Formula	Symmetry	Functional	Remark	Formation energy from the elements [eV atom⁻¹]
RuZrSi	Pnma	DFT-r2SCAN	-	-1.0
Ga2BaB2S7	R32	DFT-HSE06	-	-0.8
CuLi7	Pmmm	PET-OMat-S (machine-learned potential)	doubtful: it relaxed to a cell whose proportions differ from the given one's by over 8%	0.0
Ru4IrCoSi2	P-4m2	DFT-HSE06	doubtful	-0.2